bare monoclinic HfO2(-111), ordered monolayer of the sulfonic acid C4H10O3S (R-SO3H → RSO3* + H*, R = butyl, H* on a surface anion), 4.58 molecules per nm², 2 per cell
functional: rev-vdW-DF2
remark: this kind of calculation missed its lab check; such tilts were far too large
avg. tail tilt vs. surface normal: 19 deg